## α-quartz SiO2(0001) with 9.7 geminal OH groups per nm², etch step (*O)2SiF2 + HF(g) + H2O(g) → (*O)SiF3 + *OH + H2O(g) (HF breaking the Si-O back bond, with H2O as the proton's relay), 1.44 nm² surface cell
RPBE//r2SCAN+rVV10 results
remark: not checked against measurements
ΔEco-ads of the two molecules prior to reaction (negative means binding): -0.86 eV
energy change of reaction, separated reactants to products after desorption: 0.39 eV
energy of reaction at the most favorable site found, from isolated reactants to desorbed products: 0.11 eV
reaction energy with products still adsorbed, relative to the separated reactants: 0.26 eV

## Si(100)-(2×1) saturated with coadsorbed NH2 and H (one of each per dimer, NH2 in a same-side arrangement along the row), etch step (*Si)2(*SiH)Si(NH2) + HF(g) + H2O(g) → (*Si)(*SiH)SiF(NH2) + *SiH + H2O(g) (HF breaking the Si-Si back bond, with H2O as the proton's relay), 1.18 nm² surface cell
r2SCAN+rVV10 results
remark: not checked against measurements
pre-reaction coadsorption energy of the two molecules (negative values indicate binding): -1.33 eV
ΣE(isolated products) − ΣE(isolated reactants): -0.78 eV
energy of reaction for the most favourable site examined, with reactants and products at infinite separation: -0.95 eV
relative energy of the adsorbed product state (separated reactants = 0): -1.15 eV